Calculated properties

Q: What does r²SCAN give for orthorhombic Hf2BN (space group Cmcm)?
A: The interband contribution to ε_2 at 3 eV is 12 and the interband contribution to ε_2 at 5 eV is 5.7.

Q: What does r²SCAN give for tetragonal SrPdGa3 (space group I4mm)?
A: The interband contribution to ε_2 at 3 eV is 5.4 and the interband contribution to ε_2 at 5 eV is 5.0.

Q: What does r²SCAN give for monoclinic La5Cu2Zn5 (space group C2/m)?
A: The interband contribution to ε_2 at 0.5 eV is 101, the interband contribution to ε_2 at 0.75 eV is 66, the interband contribution to ε_2 at 1 eV is 47, the interband contribution to ε_2 at 1.25 eV is 32, the interband contribution to ε_2 at 1.5 eV is 22 and the interband contribution to ε_2 at 2 eV is 14.

Q: What does r²SCAN give for rhombohedral ThRhH6 (space group R-3m)?
A: The interband contribution to ε_2 at 0.5 eV is 5.5, the interband contribution to ε_2 at 0.75 eV is 15, the interband contribution to ε_2 at 1 eV is 12, the interband contribution to ε_2 at 1.25 eV is 4.3, the interband contribution to ε_2 at 1.5 eV is 2.7 and the interband contribution to ε_2 at 2 eV is 2.8.